Relaxed structures from a DFT study of the reaction O-H* + O-Pd(acac)* → (O)2Pd* + Hacac (later ligand exchange; following O-H* + Pd(acac)2 → O-Pd(acac)* + Hacac; the grafted Pd is bonded to one O and one OH of the surface) on amorphous SiO2 with 4.1 OH per nm²

They can include metastable forms, forms that only their symmetry keeps from distorting, and reference structures, such as a clean host or a free molecule. Many lattices were held, and may come from another functional. Learned potentials proposed many of the starting structures, and made any amorphous part.

A free molecule (10 C, 14 H, 4 O and 1 Pd atoms), relaxed in r2SCAN+rVV10:
29
pbc="F F F"
Pd 0 0 0
C 2.676 1.216 3.054
C 2.188 0.614 1.767
O 0.929 0.697 1.606
C 3.108 0.038 0.882
C 2.806 -0.556 -0.349
C 3.916 -1.129 -1.185
O 1.651 -0.671 -0.873
H 3.752 1.113 3.179
H 2.407 2.275 3.079
H 2.163 0.737 3.891
H 4.149 0.052 1.178
H 4.888 -1.031 -0.703
H 3.936 -0.62 -2.152
H 3.71 -2.183 -1.383
C -3.915 1.134 1.182
C -2.805 0.557 0.348
O -1.651 0.673 0.871
C -3.107 -0.04 -0.881
C -2.189 -0.618 -1.766
C -2.677 -1.221 -3.052
O -0.929 -0.699 -1.605
H -3.94 0.625 2.149
H -3.703 2.188 1.382
H -4.886 1.043 0.698
H -4.148 -0.055 -1.177
H -3.755 -1.125 -3.17
H -2.401 -2.278 -3.079
H -2.172 -0.737 -3.891

A slab (5 C, 18 H, 62 O, 1 Pd and 29 Si atoms), relaxed in r2SCAN+rVV10 with the first 34 atoms held:
115
Lattice="12.0481 0 0 -0.1842 12.0409 0 0 0 27.5" pbc="T T F"
H 6.495 8.504 6
H 1.397 2.37 6.221
H 5.891 4.253 6.189
H 11.44 11.547 6.235
O 0.269 11.591 6.618
O 0.771 2.226 6.933
O 8.161 3.645 7.092
H 10.633 4.226 7.212
Si 6.606 3.958 7.436
Si 6.571 8.685 7.449
Si 0.771 0.764 7.654
O 7.192 10.182 7.743
H 2.94 4.14 7.884
Si 9.444 3.98 8.027
O 5.941 2.668 8.148
O 7.549 7.546 8.092
O 5.076 8.57 8.086
O 2.237 0.405 8.21
O 6.488 5.182 8.481
O 9.145 0.083 8.704
O 11.695 0.874 8.784
O 9.067 5.368 8.81
O 3.884 10.753 8.875
O 9.703 2.679 8.951
Si 7.654 6.183 8.968
Si 7.948 10.878 9
Si 3.326 0.06 9.347
Si 10.2 1.178 9.301
Si 4.285 9.267 9.312
O 8.806 9.659 9.647
O 2.968 8.441 9.835
O 6.863 11.426 10.101
O 5.329 9.28 10.562
O 2.308 11.819 10.685
Si 3.027 4.3 9.326
O 3.041 5.897 9.447
O 4.47 1.163 9.659
Si 5.367 2.511 9.662
O 4.387 3.743 9.994
O 1.81 3.617 10.154
O 7.34 6.406 10.55
Si 2.859 7.017 10.565
O 6.554 2.621 10.765
O 10.365 1.1 10.903
Si 9.195 9.478 11.217
O 1.41 6.766 11.256
O 11.732 3.299 11.542
O 10.676 10.019 11.494
O 4.129 7.032 11.586
Si 1.3 3.325 11.664
O 9.016 7.958 11.72
Si 7.106 11.483 11.718
O 9.051 3.183 11.771
Si 10.463 2.371 11.911
Si 4.959 8.406 11.911
O 7.974 0.859 12.021
Si 7.613 2.429 11.976
Si 7.666 7.091 11.973
Si 2.01 0.293 12.135
O 8.162 10.34 12.098
O 1.948 1.929 12.215
O 0.342 11.787 12.37
O 6.401 7.985 12.489
O 1.699 4.574 12.661
Si 1.183 6.126 12.733
Si 11.405 10.602 12.813
O 5.872 11.324 12.754
O 3.972 9.265 12.853
O 7.956 6.092 13.225
O 11.712 6.144 13.327
O 2.778 11.657 13.26
O 10.757 1.862 13.41
O 0.178 9.322 13.376
O 7.079 2.794 13.451
O 1.958 7.201 13.69
Si 3.376 10.308 13.942
O 10.365 11.273 13.869
Si 1.153 8.474 14.351
Si 5.963 11.333 14.42
Si 10.268 0.732 14.466
O 8.727 1.043 14.781
Si 7.354 1.928 14.835
Si 8.242 6.544 14.766
O 2.263 9.532 14.85
O 6.184 0.814 14.927
Si 11.282 6.527 14.869
O 9.763 7.053 14.871
O 4.56 10.707 14.943
H 2.04 2.765 15.006
H 7.227 9.534 14.99
O 7.214 10.508 14.989
O 7.263 7.725 15.288
H 11.45 4.359 15.44
O 0.176 7.744 15.434
H 6.424 7.416 15.685
O 11.195 0.98 15.78
H 8.343 4.383 15.786
O 11.476 5.236 15.834
O 8.01 5.32 15.837
C 2.243 2.857 16.08
O 7.409 2.939 16.059
Pd 6.122 4.478 16.095
O 4.515 3.37 16.154
C 3.343 3.859 16.266
O 5.17 6.201 16.312
H 2.559 1.876 16.437
C 3.022 5.198 16.534
H 3.902 8.403 16.477
H 10.891 0.609 16.611
H 1.325 3.166 16.579
C 3.916 6.263 16.599
H 1.978 5.423 16.713
C 3.458 7.604 17.072
H 2.372 7.692 17.063
H 3.805 7.735 18.102

A slab (5 C, 18 H, 62 O, 1 Pd and 29 Si atoms), relaxed in r2SCAN+rVV10 with the first 34 atoms held:
115
Lattice="12.0481 0 0 -0.1842 12.0409 0 0 0 27.5" pbc="T T F"
H 6.495 8.504 6
H 1.397 2.37 6.221
H 5.891 4.253 6.189
H 11.44 11.547 6.235
O 0.269 11.591 6.618
O 0.771 2.226 6.933
O 8.161 3.645 7.092
H 10.633 4.226 7.212
Si 6.606 3.958 7.436
Si 6.571 8.685 7.449
Si 0.771 0.764 7.654
O 7.192 10.182 7.743
H 2.94 4.14 7.884
Si 9.444 3.98 8.027
O 5.941 2.668 8.148
O 7.549 7.546 8.092
O 5.076 8.57 8.086
O 2.237 0.405 8.21
O 6.488 5.182 8.481
O 9.145 0.083 8.704
O 11.695 0.874 8.784
O 9.067 5.368 8.81
O 3.884 10.753 8.875
O 9.703 2.679 8.951
Si 7.654 6.183 8.968
Si 7.948 10.878 9
Si 3.326 0.06 9.347
Si 10.2 1.178 9.301
Si 4.285 9.267 9.312
O 8.806 9.659 9.647
O 2.968 8.441 9.835
O 6.863 11.426 10.101
O 5.329 9.28 10.562
O 2.308 11.819 10.685
Si 3.018 4.299 9.331
O 3.016 5.896 9.466
O 4.469 1.164 9.661
Si 5.365 2.513 9.662
O 4.384 3.745 9.992
O 1.804 3.61 10.16
O 7.34 6.406 10.55
Si 2.848 7.023 10.579
O 6.556 2.626 10.763
O 10.367 1.097 10.901
Si 9.202 9.481 11.214
O 1.407 6.782 11.294
O 10.688 10.014 11.475
O 11.736 3.291 11.565
O 4.126 7.038 11.593
Si 1.302 3.326 11.675
O 9.02 7.96 11.717
Si 7.111 11.484 11.718
O 9.06 3.179 11.776
Si 10.468 2.356 11.925
Si 4.961 8.411 11.912
O 7.975 0.862 12.02
Si 7.619 2.432 11.972
Si 7.669 7.097 11.969
Si 2.018 0.299 12.135
O 8.173 10.345 12.096
O 1.961 1.932 12.22
O 0.353 11.787 12.369
O 6.404 7.989 12.488
O 1.715 4.576 12.664
Si 1.197 6.124 12.769
Si 11.424 10.59 12.794
O 5.882 11.325 12.759
O 3.98 9.273 12.858
O 7.961 6.102 13.225
O 0.216 9.308 13.329
O 2.797 11.673 13.257
O 10.754 1.812 13.408
O 7.082 2.797 13.446
O 11.738 6.127 13.397
O 1.978 7.2 13.724
Si 3.39 10.325 13.942
O 10.383 11.234 13.86
Si 1.174 8.494 14.345
Si 5.977 11.343 14.424
Si 10.274 0.68 14.471
O 8.741 1.045 14.785
Si 7.374 1.933 14.827
Si 8.248 6.579 14.755
O 9.752 7.147 14.847
O 2.272 9.558 14.849
O 6.199 0.825 14.931
H 2.433 2.472 14.856
Si 11.263 6.593 14.891
O 4.573 10.718 14.948
H 7.234 9.544 15.002
O 7.226 10.517 14.994
O 7.251 7.732 15.296
O 0.178 7.803 15.437
H 8.392 4.406 15.722
H 6.412 7.409 15.684
O 11.171 0.765 15.821
O 8.079 5.344 15.836
O 11.377 5.282 15.85
C 2.312 2.859 15.873
O 7.453 2.956 16.044
H 1.318 3.294 15.969
O 4.573 3.38 16.088
C 3.393 3.866 16.126
Pd 6.176 4.495 16.088
O 5.21 6.209 16.314
C 3.056 5.201 16.393
H 3.912 8.406 16.437
H 10.841 1.341 16.514
H 2.002 5.425 16.502
C 3.942 6.265 16.534
H 2.425 2.01 16.551
H 11.024 5.363 16.74
C 3.463 7.596 17.013
H 2.377 7.678 16.983
H 3.791 7.719 18.051

A slab (5 C, 18 H, 62 O, 1 Pd and 29 Si atoms), relaxed in r2SCAN+rVV10 with the first 34 atoms held:
115
Lattice="12.0481 0 0 -0.1842 12.0409 0 0 0 27.5" pbc="T T F"
H 6.495 8.504 6
H 1.397 2.37 6.221
H 5.891 4.253 6.189
H 11.44 11.547 6.235
O 0.269 11.591 6.618
O 0.771 2.226 6.933
O 8.161 3.645 7.092
H 10.633 4.226 7.212
Si 6.606 3.958 7.436
Si 6.571 8.685 7.449
Si 0.771 0.764 7.654
O 7.192 10.182 7.743
H 2.94 4.14 7.884
Si 9.444 3.98 8.027
O 5.941 2.668 8.148
O 7.549 7.546 8.092
O 5.076 8.57 8.086
O 2.237 0.405 8.21
O 6.488 5.182 8.481
O 9.145 0.083 8.704
O 11.695 0.874 8.784
O 9.067 5.368 8.81
O 3.884 10.753 8.875
O 9.703 2.679 8.951
Si 7.654 6.183 8.968
Si 7.948 10.878 9
Si 3.326 0.06 9.347
Si 10.2 1.178 9.301
Si 4.285 9.267 9.312
O 8.806 9.659 9.647
O 2.968 8.441 9.835
O 6.863 11.426 10.101
O 5.329 9.28 10.562
O 2.308 11.819 10.685
Si 3.026 4.3 9.326
O 3.04 5.898 9.444
O 4.469 1.164 9.659
Si 5.366 2.512 9.662
O 4.386 3.744 9.993
O 1.809 3.617 10.154
O 7.34 6.406 10.55
Si 2.859 7.016 10.563
O 6.553 2.622 10.764
O 10.365 1.101 10.904
Si 9.195 9.48 11.217
O 1.409 6.765 11.254
O 11.731 3.301 11.542
O 10.677 10.021 11.491
O 4.129 7.031 11.584
Si 1.299 3.325 11.663
O 9.016 7.959 11.72
Si 7.106 11.483 11.718
O 9.049 3.185 11.77
Si 10.462 2.373 11.911
Si 4.96 8.405 11.91
O 7.973 0.861 12.021
Si 7.612 2.43 11.976
Si 7.667 7.091 11.973
Si 2.01 0.294 12.135
O 8.163 10.342 12.097
O 1.947 1.929 12.214
O 0.342 11.788 12.374
O 6.401 7.984 12.489
O 1.7 4.574 12.66
Si 1.183 6.127 12.731
Si 11.403 10.602 12.813
O 5.872 11.322 12.754
O 3.972 9.263 12.853
O 7.96 6.093 13.224
O 11.713 6.142 13.328
O 2.78 11.657 13.258
O 10.754 1.865 13.41
O 7.076 2.796 13.449
O 0.175 9.321 13.376
O 1.958 7.203 13.687
Si 3.376 10.307 13.94
O 10.36 11.271 13.867
Si 1.153 8.474 14.349
Si 5.963 11.333 14.42
Si 10.266 0.732 14.464
O 8.725 1.048 14.778
Si 7.351 1.93 14.835
Si 8.244 6.546 14.765
O 2.261 9.534 14.847
O 6.182 0.814 14.925
Si 11.284 6.526 14.87
O 9.765 7.053 14.873
O 4.561 10.705 14.942
H 7.231 9.538 14.993
O 7.215 10.511 14.991
H 1.972 2.825 15.078
O 7.266 7.726 15.287
H 11.468 4.358 15.444
O 0.178 7.744 15.434
H 6.426 7.415 15.686
O 11.198 0.98 15.773
H 8.346 4.386 15.786
O 11.477 5.236 15.836
O 8.01 5.32 15.835
C 2.227 2.893 16.143
O 7.399 2.94 16.06
Pd 6.12 4.486 16.096
O 4.506 3.388 16.174
C 3.339 3.886 16.303
O 5.182 6.217 16.315
H 2.554 1.904 16.464
H 3.923 8.428 16.46
H 10.969 0.511 16.579
C 3.031 5.23 16.568
C 3.931 6.29 16.612
H 1.335 3.196 16.691
H 1.99 5.461 16.757
C 3.488 7.64 17.076
H 2.403 7.734 17.09
H 3.861 7.784 18.097

A slab (5 C, 18 H, 62 O, 1 Pd and 29 Si atoms), relaxed in r2SCAN+rVV10 with the first 34 atoms held:
115
Lattice="12.0481 0 0 -0.1842 12.0409 0 0 0 27.5" pbc="T T F"
H 6.495 8.504 6
H 1.397 2.37 6.221
H 5.891 4.253 6.189
H 11.44 11.547 6.236
O 0.269 11.59 6.618
O 0.771 2.226 6.933
O 8.161 3.645 7.092
H 10.634 4.226 7.212
Si 6.606 3.958 7.436
Si 6.571 8.685 7.449
Si 0.771 0.764 7.654
O 7.192 10.182 7.744
H 2.94 4.14 7.884
Si 9.444 3.98 8.027
O 5.941 2.668 8.148
O 7.549 7.546 8.092
O 5.076 8.57 8.086
O 2.237 0.405 8.21
O 6.488 5.182 8.481
O 9.145 0.083 8.704
O 11.695 0.874 8.784
O 9.067 5.368 8.81
O 3.884 10.753 8.875
O 9.703 2.679 8.951
Si 7.654 6.183 8.968
Si 7.948 10.878 9
Si 3.326 0.06 9.346
Si 10.2 1.178 9.301
Si 4.285 9.267 9.312
O 8.806 9.659 9.647
O 2.968 8.441 9.835
O 6.863 11.426 10.101
O 5.329 9.28 10.562
O 2.308 11.819 10.685
Si 3.006 4.29 9.326
O 3.01 5.888 9.446
O 4.475 1.164 9.662
Si 5.363 2.521 9.671
O 4.374 3.747 9.99
O 1.795 3.581 10.143
O 7.335 6.424 10.542
Si 2.853 7.015 10.561
O 6.524 2.658 10.811
O 10.339 1.084 10.904
Si 9.192 9.49 11.221
O 1.406 6.785 11.255
O 10.679 10.009 11.497
O 11.734 3.248 11.567
O 4.136 7.019 11.568
Si 1.303 3.298 11.665
O 8.998 7.979 11.742
Si 7.093 11.495 11.707
O 9.05 3.182 11.77
Si 10.448 2.345 11.924
Si 4.947 8.4 11.907
O 7.93 0.878 12.025
Si 7.607 2.454 12.007
Si 7.65 7.102 11.97
Si 2.01 0.281 12.139
O 8.179 10.382 12.106
O 1.971 1.914 12.22
O 0.325 11.801 12.344
O 6.394 8.003 12.492
O 1.7 4.567 12.623
Si 1.166 6.108 12.713
O 5.837 11.317 12.712
O 3.942 9.243 12.843
Si 11.449 10.573 12.799
O 7.927 6.079 13.194
O 11.683 6.148 13.268
O 0.26 9.309 13.318
O 2.737 11.603 13.275
O 10.695 1.813 13.425
O 7.16 2.796 13.529
O 1.945 7.143 13.709
O 10.44 11.208 13.916
Si 3.339 10.253 13.958
Si 1.148 8.425 14.352
Si 5.898 11.329 14.366
Si 10.277 0.663 14.485
O 8.681 0.808 14.703
Si 8.18 6.492 14.755
H 7.992 10.802 14.824
O 6.147 0.801 14.887
Si 7.399 1.832 14.863
Si 11.329 6.407 14.859
O 2.264 9.461 14.889
O 7.123 10.387 14.896
O 4.546 10.674 14.928
O 9.758 6.667 14.995
H 7.302 8.649 15.023
H 7.067 4.559 15.324
O 7.326 7.714 15.303
O 0.096 7.734 15.383
O 7.684 5.216 15.691
O 11.882 5.168 15.743
H 11.372 4.351 15.752
O 11.048 0.868 15.888
O 7.451 2.692 16.179
H 10.547 1.363 16.561
Pd 8.787 3.955 16.899
O 9.792 5.438 17.711
O 9.795 2.537 17.822
H 0.008 6.87 18.178
H 11.85 0.995 18.477
C 10.726 5.279 18.558
C 10.726 2.79 18.682
C 11.391 6.549 18.988
C 11.178 4.048 19.06
H 10.644 7.332 19.125
C 11.342 1.556 19.267
H 10.554 0.912 19.665
H 11.977 4.08 19.789
H -0.07 6.419 19.895
H 0.01 1.794 20.051

A slab (5 C, 18 H, 62 O, 1 Pd and 29 Si atoms), relaxed in r2SCAN+rVV10 with the first 34 atoms held:
115
Lattice="12.0481 0 0 -0.1842 12.0409 0 0 0 25" pbc="T T F"
H 6.495 8.504 6
H 1.397 2.37 6.221
H 5.891 4.253 6.189
H 11.44 11.547 6.235
O 0.269 11.591 6.618
O 0.771 2.226 6.933
O 8.161 3.645 7.092
H 10.633 4.226 7.212
Si 6.606 3.958 7.436
Si 6.571 8.685 7.449
Si 0.771 0.764 7.654
O 7.192 10.182 7.744
H 2.94 4.14 7.884
Si 9.444 3.98 8.027
O 5.941 2.668 8.148
O 7.549 7.546 8.092
O 5.076 8.57 8.086
O 2.237 0.405 8.21
O 6.488 5.182 8.481
O 9.145 0.083 8.704
O 11.695 0.874 8.784
O 9.067 5.368 8.81
O 3.884 10.753 8.875
O 9.703 2.679 8.951
Si 7.654 6.183 8.968
Si 7.948 10.878 9.001
Si 3.326 0.06 9.347
Si 10.2 1.178 9.301
Si 4.285 9.267 9.312
O 8.806 9.659 9.647
O 2.968 8.441 9.835
O 6.863 11.426 10.101
O 5.329 9.28 10.562
O 2.308 11.819 10.685
Si 3.027 4.3 9.326
O 3.041 5.897 9.445
O 4.469 1.163 9.659
Si 5.366 2.511 9.662
O 4.387 3.743 9.994
O 1.81 3.615 10.153
O 7.339 6.404 10.55
Si 2.857 7.017 10.563
O 6.554 2.619 10.763
O 10.366 1.102 10.904
Si 9.193 9.479 11.217
O 1.407 6.765 11.251
O 11.731 3.302 11.541
O 10.674 10.02 11.496
O 4.126 7.032 11.586
Si 1.299 3.324 11.663
O 9.016 7.957 11.718
Si 7.105 11.483 11.719
O 9.048 3.184 11.772
Si 10.462 2.374 11.911
Si 4.959 8.405 11.91
O 7.976 0.859 12.02
Si 7.612 2.428 11.976
Si 7.667 7.09 11.973
Si 2.009 0.293 12.135
O 8.158 10.337 12.098
O 1.945 1.928 12.214
O 0.341 11.785 12.371
O 6.4 7.981 12.489
O 1.7 4.574 12.659
Si 1.182 6.126 12.728
Si 11.401 10.602 12.816
O 5.871 11.328 12.756
O 3.973 9.265 12.853
O 7.963 6.094 13.225
O 11.714 6.141 13.329
O 2.777 11.656 13.26
O 10.756 1.866 13.41
O 7.072 2.791 13.449
O 0.172 9.323 13.384
O 1.958 7.204 13.682
Si 3.376 10.307 13.941
O 10.36 11.276 13.87
Si 1.154 8.472 14.351
Si 5.963 11.334 14.421
Si 10.266 0.736 14.466
O 8.725 1.05 14.78
Si 7.35 1.931 14.838
Si 8.249 6.552 14.764
O 2.264 9.53 14.849
O 6.183 0.814 14.934
Si 11.283 6.526 14.87
O 9.769 7.064 14.87
O 4.56 10.706 14.944
H 7.225 9.534 14.992
O 7.213 10.508 14.988
H 1.98 2.857 15.091
O 7.269 7.729 15.288
H 11.488 4.356 15.428
O 0.184 7.737 15.437
H 6.433 7.417 15.693
O 11.198 0.988 15.776
H 8.362 4.393 15.782
O 11.457 5.229 15.831
O 8.023 5.326 15.836
O 7.402 2.944 16.06
Pd 6.134 4.497 16.106
C 2.233 2.925 16.155
O 4.514 3.409 16.188
C 3.35 3.914 16.315
O 5.205 6.233 16.331
H 2.556 1.936 16.479
H 3.957 8.453 16.473
H 10.943 0.554 16.593
C 3.047 5.259 16.579
C 3.954 6.314 16.627
H 1.342 3.234 16.702
H 2.007 5.496 16.767
C 3.521 7.667 17.091
H 2.436 7.767 17.106
H 3.896 7.81 18.111

A slab (5 C, 18 H, 62 O, 1 Pd and 29 Si atoms), relaxed in r2SCAN+rVV10 with the first 34 atoms held:
115
Lattice="12.0481 0 0 -0.1842 12.0409 0 0 0 25" pbc="T T F"
H 6.495 8.504 6
H 1.397 2.37 6.221
H 5.891 4.253 6.189
H 11.44 11.547 6.235
O 0.269 11.591 6.618
O 0.771 2.226 6.933
O 8.161 3.645 7.092
H 10.633 4.226 7.212
Si 6.606 3.958 7.436
Si 6.571 8.685 7.449
Si 0.771 0.764 7.654
O 7.192 10.182 7.744
H 2.94 4.14 7.884
Si 9.444 3.98 8.027
O 5.941 2.668 8.148
O 7.549 7.546 8.092
O 5.076 8.57 8.086
O 2.237 0.405 8.21
O 6.488 5.182 8.481
O 9.145 0.083 8.704
O 11.695 0.874 8.784
O 9.067 5.368 8.81
O 3.884 10.753 8.875
O 9.703 2.679 8.951
Si 7.654 6.183 8.968
Si 7.948 10.878 9.001
Si 3.326 0.06 9.347
Si 10.2 1.178 9.301
Si 4.285 9.267 9.312
O 8.806 9.659 9.647
O 2.968 8.441 9.835
O 6.863 11.426 10.101
O 5.329 9.28 10.562
O 2.308 11.819 10.685
Si 3.02 4.3 9.332
O 3.027 5.897 9.469
O 4.471 1.161 9.661
Si 5.363 2.512 9.66
O 4.385 3.743 9.995
O 1.805 3.614 10.161
O 7.316 6.447 10.528
Si 2.856 7.024 10.581
O 6.558 2.609 10.755
O 10.371 1.116 10.902
Si 9.181 9.477 11.221
O 1.417 6.795 11.295
O 10.653 10.039 11.493
O 11.734 3.31 11.563
O 4.134 7.039 11.596
Si 1.303 3.337 11.679
O 9.008 7.963 11.74
Si 7.101 11.501 11.707
O 9.045 3.187 11.782
Si 10.464 2.382 11.921
Si 4.975 8.404 11.922
O 8.007 0.856 12.003
Si 7.615 2.422 11.967
Si 7.668 7.074 11.969
Si 2.006 0.306 12.131
O 8.134 10.334 12.114
O 1.961 1.94 12.22
O 0.322 11.832 12.359
O 6.408 7.955 12.528
O 1.71 4.588 12.664
O 5.86 11.387 12.739
Si 1.188 6.136 12.767
Si 11.41 10.625 12.795
O 4.001 9.278 12.867
O 7.967 5.951 13.085
O 0.241 9.368 13.309
O 2.763 11.65 13.257
O 10.758 1.841 13.406
O 7.029 2.737 13.432
O 11.724 6.167 13.363
O 1.957 7.21 13.739
Si 3.379 10.314 13.949
O 10.347 11.255 13.87
Si 1.153 8.512 14.339
H 7.921 10.291 14.323
Si 5.95 11.336 14.399
Si 10.27 0.733 14.466
Si 8.566 5.818 14.582
O 8.715 1.016 14.778
Si 7.341 1.917 14.834
O 9.705 6.953 14.812
O 9.21 4.394 14.933
Si 11.284 6.579 14.903
O 2.274 9.545 14.866
O 7.135 10.345 14.879
O 4.556 10.74 14.95
O 6.197 0.787 14.988
H 1.901 2.239 15.257
O 0.099 7.876 15.399
H 8.573 3.787 15.466
O 7.354 6.04 15.702
H 6.806 6.838 15.684
O 11.193 0.949 15.783
H 10.979 4.654 15.853
O 7.42 2.998 16.004
O 11.601 5.393 15.954
H 3.11 1.204 16.061
Pd 5.994 4.455 16.086
C 2.519 2.114 16.152
O 4.665 3.038 16.209
C 3.419 3.306 16.306
O 4.775 5.957 16.378
H 10.967 0.459 16.577
C 2.851 4.561 16.553
C 3.533 5.772 16.645
H 3.135 7.871 16.554
H 1.778 4.594 16.695
H 1.833 2.037 16.998
H 1.743 6.881 17.099
C 2.824 6.997 17.13
H 3.128 7.173 18.167

A slab (5 C, 18 H, 62 O, 1 Pd and 29 Si atoms), relaxed in r2SCAN+rVV10 with the first 34 atoms held:
115
Lattice="12.0481 0 0 -0.1842 12.0409 0 0 0 25" pbc="T T F"
H 6.495 8.504 6
H 1.397 2.37 6.221
H 5.891 4.253 6.189
H 11.44 11.547 6.235
O 0.269 11.591 6.618
O 0.771 2.226 6.933
O 8.161 3.645 7.092
H 10.633 4.226 7.212
Si 6.606 3.958 7.436
Si 6.571 8.685 7.449
Si 0.771 0.764 7.654
O 7.192 10.182 7.744
H 2.94 4.14 7.884
Si 9.444 3.98 8.027
O 5.941 2.668 8.148
O 7.549 7.546 8.092
O 5.076 8.57 8.086
O 2.237 0.405 8.21
O 6.488 5.182 8.481
O 9.145 0.083 8.704
O 11.695 0.874 8.784
O 9.067 5.368 8.81
O 3.884 10.753 8.875
O 9.703 2.679 8.951
Si 7.654 6.183 8.968
Si 7.948 10.878 9.001
Si 3.326 0.06 9.347
Si 10.2 1.178 9.301
Si 4.285 9.267 9.312
O 8.806 9.659 9.647
O 2.968 8.441 9.835
O 6.863 11.426 10.101
O 5.329 9.28 10.562
O 2.308 11.819 10.685
Si 3.028 4.304 9.329
O 3.05 5.901 9.452
O 4.469 1.16 9.657
Si 5.364 2.508 9.657
O 4.387 3.738 9.996
O 1.808 3.631 10.161
O 7.327 6.444 10.53
Si 2.865 7.02 10.571
O 6.564 2.595 10.743
O 10.373 1.117 10.902
Si 9.173 9.471 11.223
O 1.419 6.776 11.267
O 10.637 10.059 11.496
O 11.732 3.313 11.551
O 4.136 7.034 11.591
Si 1.299 3.342 11.672
O 9.017 7.958 11.739
Si 7.096 11.498 11.707
O 9.042 3.183 11.772
Si 10.461 2.387 11.918
Si 4.991 8.392 11.918
O 8.008 0.849 12.012
Si 7.616 2.417 11.959
Si 7.689 7.046 11.985
Si 1.999 0.308 12.126
O 8.116 10.319 12.116
O 1.957 1.943 12.212
O 0.317 11.833 12.364
O 6.418 7.939 12.524
O 1.702 4.59 12.67
Si 1.174 6.143 12.745
O 5.847 11.388 12.731
Si 11.383 10.643 12.802
O 4.012 9.266 12.868
O 8.015 5.926 13.081
O 2.761 11.652 13.249
O 11.713 6.191 13.334
O 0.198 9.379 13.332
O 10.76 1.852 13.405
O 7.005 2.74 13.411
O 1.952 7.225 13.704
Si 3.377 10.311 13.931
O 10.321 11.286 13.867
H 7.83 10.163 14.24
Si 1.129 8.509 14.326
Si 5.94 11.345 14.39
Si 10.249 0.76 14.471
Si 8.52 5.793 14.637
O 8.705 1.084 14.802
Si 7.308 1.945 14.824
O 2.263 9.541 14.844
O 9.281 4.355 14.854
Si 11.271 6.556 14.89
O 9.701 6.918 14.85
O 7.143 10.386 14.879
O 4.545 10.739 14.945
O 6.178 0.797 14.978
H 1.501 2.932 14.993
H 2.659 1.635 15.425
H 8.708 3.799 15.443
O 0.119 7.836 15.404
C 2.216 2.578 15.742
O 7.341 5.984 15.701
O 11.177 0.96 15.792
O 4.466 3.248 15.788
Pd 6.001 4.531 15.792
H 10.986 4.618 15.771
O 4.749 6.132 15.78
O 11.643 5.329 15.886
O 7.31 3.033 15.995
C 3.275 3.608 15.954
H 5.299 6.918 15.963
C 2.842 4.913 16.396
C 3.542 6.071 16.411
H 3.278 8.192 16.416
H 10.897 0.52 16.597
H 1.642 2.434 16.663
H 1.815 4.978 16.738
C 3.114 7.326 17.063
H 2.062 7.281 17.341
H 3.712 7.474 17.971

A slab (10 H, 60 O, 1 Pd and 29 Si atoms), relaxed in r2SCAN+rVV10 with the first 34 atoms held:
100
Lattice="12.0481 0 0 -0.1842 12.0409 0 0 0 25" pbc="T T F"
H 6.495 8.504 6
H 1.397 2.37 6.221
H 5.891 4.253 6.189
H 11.44 11.547 6.235
O 0.269 11.591 6.618
O 0.771 2.226 6.933
O 8.161 3.645 7.092
H 10.633 4.226 7.212
Si 6.606 3.958 7.436
Si 6.571 8.685 7.449
Si 0.771 0.764 7.654
O 7.192 10.182 7.744
H 2.94 4.14 7.884
Si 9.444 3.98 8.027
O 5.941 2.668 8.148
O 7.549 7.546 8.092
O 5.076 8.57 8.086
O 2.237 0.405 8.21
O 6.488 5.182 8.481
O 9.145 0.083 8.704
O 11.695 0.874 8.784
O 9.067 5.368 8.81
O 3.884 10.753 8.875
O 9.703 2.679 8.951
Si 7.654 6.183 8.968
Si 7.948 10.878 9.001
Si 3.326 0.06 9.347
Si 10.2 1.178 9.301
Si 4.285 9.267 9.312
O 8.806 9.659 9.647
O 2.968 8.441 9.835
O 6.863 11.426 10.101
O 5.329 9.28 10.562
O 2.308 11.819 10.685
Si 3.006 4.29 9.331
O 2.996 5.887 9.46
O 4.473 1.163 9.658
Si 5.366 2.516 9.673
O 4.379 3.747 9.989
O 1.796 3.584 10.153
O 7.291 6.457 10.518
Si 2.848 7.018 10.572
O 6.521 2.62 10.826
O 10.335 1.093 10.905
Si 9.211 9.485 11.211
O 1.412 6.794 11.293
O 10.696 10.003 11.494
O 11.723 3.266 11.57
O 4.143 7.02 11.567
Si 1.295 3.306 11.674
O 9.001 7.971 11.712
Si 7.1 11.477 11.707
O 9.026 3.168 11.8
Si 10.441 2.352 11.933
Si 7.647 7.112 11.938
Si 4.95 8.403 11.908
Si 7.59 2.427 12.041
Si 2.017 0.282 12.147
O 7.932 0.85 12.079
O 8.19 10.363 12.101
O 1.958 1.915 12.22
O 0.341 11.788 12.388
O 6.389 7.981 12.527
O 1.71 4.571 12.638
O 5.853 11.247 12.706
Si 1.192 6.117 12.76
O 3.936 9.239 12.838
Si 11.426 10.581 12.819
O 7.944 6.007 13.071
O 2.782 11.627 13.269
O 10.708 1.809 13.418
O 11.735 6.133 13.37
O 0.225 9.314 13.361
O 7.099 2.757 13.552
O 1.976 7.176 13.731
O 10.347 11.221 13.872
Si 3.367 10.272 13.955
Si 1.168 8.459 14.372
Si 5.972 11.207 14.361
Si 10.292 0.682 14.501
H 8.027 10.306 14.462
Si 8.452 6.113 14.597
O 9.726 7.088 14.725
O 6.225 0.672 14.891
O 8.758 1.008 14.89
Si 7.344 1.832 14.906
Si 11.26 6.561 14.894
O 2.276 9.507 14.885
O 7.151 10.215 14.854
O 4.589 10.617 14.933
O 8.754 4.68 15.273
H 6.518 7.219 15.262
O 0.155 7.774 15.438
O 7.209 6.636 15.601
O 11.259 0.727 15.794
O 11.352 5.324 15.922
H 10.534 4.799 15.963
Pd 6.979 4.55 16.098
O 7.104 2.662 16.263
H 11.165 1.453 16.415
